Computed values

formula; space group; method; volume [Å³/atom]
ZrRh3Al2; No. 123; r²SCAN; 15
CsSrAg2Te4; I4mm; r2SCAN+rVV10; 32
Y2AgTe; Cmcm; r2SCAN+rVV10; 27
cubic double perovskite Ba2GdRuO6; -; r²SCAN; 15